The (210) surface of RuO2 (space group P42/mnm) was studied in DFT (r2SCAN), where its E_surf equals 1.6 J/m2.
Within r²SCAN+rVV10, the (11-20) surface of ZnAlSbSe (space group R3m) is found to have an E_surf of 0.6 J/m2.
Within DFT (r2SCAN), MoN4Ti3 (100) (space group Pm-3m, #221) is found to have an E_surf of 1.3 J/m2.
The (221) surface of Tl4In2Se5 (space group P4132) was studied in r²SCAN+rVV10 (remark: perhaps lowered by a distortion), where its E_surf equals 0.2 J/m2.
Within DFT (r2SCAN), GeMn3Rh4 (0001) (space group R-3m, #166) is found to have an E_surf of 1.8 J/m2.
N7NiTi6 (112) (space group I4/mmm, #139) was studied in DFT (r2SCAN), where its E_surf equals 1.6 J/m2.
Within DFT (r2SCAN), CaGeK8S16Sc6 (111) (space group P2/m, #10) is found to have an E_surf of 0.4 J/m2.